Simulation summary

With HSE06, we obtain for ordinary Ge–Ge bond in the vicinity of the Ge(001)/GeO2 interface (1.1 Å into the Ge from interface 1, total charge 0, reaction: among the atoms of Ge-Ge + NH3, a step that breaks Ge-Ge, Ge-Ge, Ge-N and N-H and forms Ge-H, Ge-N and Ge-H) (remark: one path at one site in one model; a more direct path may be much lower; not checked against measurements) a forward energy barrier of 3.23 eV and a reverse reaction barrier of 0.51 eV.

With transition-state theory on HSE06-D3(BJ)//r²SCAN+rVV10, we obtain for MoCl5 adsorbed on SiO2(101) (α-cristobalite, 4.9 single SiOH/nm²) (1.63 nm² cell) (remark: not checked against measurements; includes a surface proton's move) an activation energy for molecular desorption from the Arrhenius equation at 250 °C of 1.14 eV, a log10 of the first-order rate constant for molecular desorption in s⁻¹ at 150 °C of 5.2, a log10 of the first-order rate constant for molecular desorption in s⁻¹ at 250 °C of 7.8, a log10 of the first-order rate constant for molecular desorption in s⁻¹ at 350 °C of 9.5 and a log10 of the first-order rate constant for molecular desorption in s⁻¹ at 450 °C of 10.8.

Calculations on the reaction Al(Me-amd)* → Al* + Me-amd* on Al/Rh-terminated RhAl(110) (Me-amd: N,N'-dimethylacetamidinate) with r²SCAN+rVV10//rev-vdW-DF2 (remark: this method puts whole depositions too far uphill) yield a surface reaction energy ΔE, each adsorbate in its own cell of 1.04 eV.

Calculations on Be-doped rocksalt GaN with 12.5% cation substitution and charge-compensating vacancies on 4.17% of the nitrogen sites (stress-free, one quasi-random Ga42Be6N46 cell) with r²SCAN+rVV10 yield an ECN(Ga) of 5.3, a mean bond length at Ga sites of 2.073 angstrom, an ECN(Be) of 3.1, a mean bond length at Be sites of 1.715 angstrom, an ECN(N) of 4.8 and a mean bond length at N sites of 2.010 angstrom.

With ωB97M-V//ωB97X-D3(BJ), we obtain for the unimolecular decomposition of the free BBr cation to Br + B⁺ (remark: not checked against measurements) a dissociation energy D_0 of 2.93 eV.

Calculations on the reaction Si3H8* → SiH3SiH2* + SiH3* on Si-terminated tetragonal WSi2(112) with rev-vdW-DF2 (remark: not checked against measurements) yield a surface reaction energy ΔE, each adsorbate in its own cell of -1.40 eV.

With rev-vdW-DF2, we obtain for gaseous Zr(C5H5)2(CH3Se)2 (CH3Se has SMILES C[Se-]) (from the crystal with space group P41212, 4 formula units per primitive cell, hypothetical packing copied from the Hf analogue) a molecular dipole moment of 2.56 D, an average Zr-Se bond distance of 2.633 angstrom and an average Zr-C bond distance of 2.524 angstrom.

Calculations on a surface W atom (bonded to 10 W, and to 2 C of the adsorbate; level with the adsorbate-free surface's top heavy atom) beside the adsorbed product of the step W(CO)6 → W(CO)5* + CO* on bare W(110) (coverage 0.88 per nm²) with r²SCAN on r²SCAN+rVV10 geometries (remark: the product may have lower forms) yield a ground-state Bader charge of W of 0.37 e and a net Bader charge of the core-ionized tungsten atom, core-hole charge included of -0.22 e.

With harmonic transition-state theory on RPBE//rev-vdW-DF2, we obtain for CCCCC(ads) → CCC(ads) + C2(ads) on Al3Ti(110) with Al termination a log10 of the forward rate constant in s⁻¹ at 200 °C of 2.6, a log10 of the forward rate constant in s⁻¹ at 300 °C of 4.5, a log10 of the forward rate constant in s⁻¹ at 400 °C of 5.9 and a log₁₀(k_−1/s⁻¹), reverse step, per site with θ = 1 for each reacting adsorbate, T = 300 °C of -3.1.

With B2GP-PLYP-D3(BJ)//ωB97X-D3(BJ), we obtain for the gas-phase EI fragmentation PH(SiH3) + e⁻ → [P(SiH3)]⁺ (rearrangement ion) + H + 2e⁻ (remark: not checked against measurements) a thermochemical onset at 0 K of 11.15 eV.

With HSE06-D3(BJ)//r²SCAN+rVV10, we obtain for the etch step (*Ge)2GeF2 + HCl(g) → (*Ge)GeClF2 + *GeH (HCl breaking the Ge-Ge back bond; once the site has reacted with 1 HF) on Ge(100)-(2×1):H with one H per dimer atom (1.28 nm² cell) (remark: not checked against measurements) a binding energy of the reactant to the surface (negative if bound) of -0.31 eV and an energy of reaction (infinitely separated reactants to product) of -0.14 eV.

With scalar-relativistic PBE0, we obtain for a neutral Ne atom interacting with a neutral Cs atom in vacuum (lowest electronic state found, relative to the separate atoms) (remark: not checked against measurements) an interaction energy ΔE_int at 2 Å of 2.786 eV, an interaction energy ΔE_int at 2.2 Å of 1.352 eV, an interaction energy ΔE_int at 2.4 Å of 0.651 eV, an interaction energy ΔE_int at 2.6 Å of 0.317 eV, an interaction energy ΔE_int at 2.8 Å of 0.160 eV and an interaction energy ΔE_int at 3 Å of 0.085 eV.